monoclinic SnGeBi4Se8 in C2/m; rev-vdW-DF2; crystal density: 7.062 g/cm^3; average nearest-neighbour interatomic distance: 2.875 Å; lattice constant a: 26.13 Å; cell length b: 4.157 Å; unit cell dimension c: 7.214 Å; lattice angle β of the conventional cell: 95.36 deg
rhombohedral CdHgS2 in R3m; DFT (PBE); crystal density: 5.896 g/cm^3; average nearest-neighbour interatomic distance: 2.579 Å; lattice constant a: 4.223 Å; unit cell dimension c: 20.63 Å; mean bond length between the S site and its 4 nearest neighbours: 2.584 Å